First-principles data

We ran PBEsol on Hf2TeSe (Pc) and found that its isotropic shear modulus μ (Hill approximation) is 63.47 GPa, its Young's modulus (Voigt–Reuss–Hill average) is 162.7 GPa, its highest zone-center phonon frequency of the computed cell is 226.0 cm⁻¹, its mixing energy relative to HfSe and HfTe in the I41md structure is 61.61 meV per atom, its Poisson's ratio (Hill) is 0.282 and its aggregate compressional wave velocity VP is 4.321 km s⁻¹.

We ran M08-SO on Li₃PTeSe₃ (Cm, #8) (+0.75% (100) biaxial strain) and found that its calculated lowest direct bandgap is 4.577 eV.

When CdAg₂GeS₄ (I4̄2m, #121) (uniaxial [100] strain of +2%) is calculated with PBEsol, the mean atomic volume is 22 Å³ per atom.

When ScPOTeSe₂ (P1, #1) is calculated with r²SCAN, the mean atomic volume is 26 Å³ per atom.

When Ni₃CoTa₂ (R3̄m, #166) is calculated with SevenNet-l3i5 (machine-learned potential), the Debye temperature from elastic wave velocities is 361.4 K.

We ran r²SCAN on Sc2ZnSnO6 (R3) and found that its calculated lowest direct bandgap is 3.784 eV.

When In₃N₂As (P3m1, #156) is calculated with r²SCAN (remark: without LO-TO splitting), the highest phonon wavenumber at q = 0 (without LO–TO splitting) is 539 cm⁻¹.

When KRbBr₂ (Fm3̄m, #225) is calculated with revPBE0, the softest optical mode frequency at q = 0 (negative if unstable) is 59.09 cm⁻¹.

When GaSe (C2/m, #12) is calculated with HSE06+D3(BJ), the calculated energy band gap is 1.7 eV. In the lab, GaSe (hexagonal layered) shows a band gap of 2.03 eV (direct).

When In₅N₂As₃ (Imm2, #44) is calculated with r²SCAN, the softest optical mode frequency at q = 0 (negative if unstable) is 47.16 cm⁻¹.

We ran PBEsol on Nb2MoPt (Fm-3m) (remark: without LO-TO splitting) and found that its highest phonon wavenumber at q = 0 (without LO–TO splitting) is 209 cm⁻¹.

When In3P2As (P3m1) is calculated with r²SCAN, the mean atomic volume is 27 Å³ per atom.

We ran r²SCAN on Ni₂RuW (P4/mmm, #123) and found that its mean atomic volume is 12 Å³ per atom.

We ran PET-OMat-S (machine-learned potential) on AlScBi₂O₆ (R3̄, #148) and found that its isotropic shear modulus μ (Hill approximation) is 76.67 GPa, its Young's modulus (Voigt–Reuss–Hill average) is 190.1 GPa, its elastic stiffness coefficient c11 is 252.3 GPa, its elastic stiffness coefficient c12 is 85.07 GPa, its elastic stiffness coefficient c13 is 53.33 GPa and its elastic stiffness coefficient c33 is 216.8 GPa.

We ran r²SCAN on Al₃AgZr₃Si₂ (P6̄2m, #189) and found that its mean atomic volume is 17 Å³ per atom.

We ran r²SCAN on trigonal Ti₂C (R3̄m, #166) and found that its product of resistivity and electron mean free path in the ab plane is 10.23 10⁻¹⁶ Ω m², its ρ × λ parallel to the c axis is 19.48 10⁻¹⁶ Ω m² and its total energy with respect to the Fd3̄m structure is 15.22 meV per atom.

We ran LDA on Co8Sn (I4/mmm) and found that its calculated energy band gap is 0.0 eV.

We ran PET-MAD-S 1.6 (machine-learned potential) on Sn6Se2TeS3 (C2) (remark: doubtful: the cells may differ in a second way, such as a distortion that only some of them made, so their differences needn't come from the stated change) and found that its highest zone-center phonon frequency of the computed cell is 203.7 cm⁻¹.

When Ga₅N₂P₂As (R3m, #160) is calculated with PBEsol, the mean density of states in a window of roughly ±0.2 eV centred on EF is 0.052 states/eV per atom.

We ran PBEsol on Rb₃KBrCl₃F₄ (Amm2, #38) and found that its formation energy from the elements is -1.9 eV per atom.

We ran LDA on Os₆Mo₂CrSi₃ (Immm, #71) (remark: doubtful: it includes the strain energy of another functional's geometry) and found that its formation energy from the elements is 0.0 eV per atom.

When CsBeAs (P4/nmm) is calculated with r²SCAN, the mean atomic volume is 26 Å³ per atom.

When Sc3VO4Cl4 (Fmm2) is calculated with MS1 (remark: doubtful: it includes the strain energy of another functional's geometry), the mixing energy relative to ScOCl and VOCl in the Pmmn structure is 7.911 meV per atom.

When Ni₂La₂GeSi (P6̄m2, #187) is calculated with LDA, the bulk elastic modulus is 104 GPa.

When ScBi3As4O16 (P2) is calculated with HISS, the CBM effective mass is 1.13 mₑ.

We ran r²SCAN on Ir₃V (Pm3̄m, #221) (uniaxial [001] strain of -1.5%) and found that its mean density of states in a window of roughly ±0.2 eV centred on EF is 0.484 states/eV per atom, its ⟨vF⟩ is 5.218 10⁵ m/s, its strain-induced change in total energy is 4.210 meV per atom and its longitudinal stress in uniaxial tension (+) or compression (−) is -6.598 GPa.

When AuInPd (F-43m) is calculated with LDA, the mean density of states in a window of roughly ±0.4 eV centred on EF is 0.460 states/eV per atom.

We ran LDA on CoFe₃S₄ (I4̄2m, #121) and found that its mean atomic volume is 15 Å³ per atom.

We ran r²SCAN on CoB (P6₃/mmc, #194) (keeping the PtB lattice) and found that its calculated energy band gap is 0.0 eV. In experiments on unstrained CoB (Pnma), the band gap is 0 eV (a metal, no gap).

We ran evGW0@r2SCAN on cotunnite HfO₂ (Pnma, #62) (+2.4% (001) biaxial strain) and found that its calculated energy band gap is 5.0 eV. Measurements on HfO2 (phase not stated) find a band gap of 6.0 eV (gate oxide).

We ran r²SCAN on TiCd₂Se₂S₂ (Fmm2, #42) and found that its calculated energy band gap is 1.5 eV.

We ran HSE12s on Rh2ZnGa (P4/mmm) and found that its mean atomic volume is 13 Å³ per atom.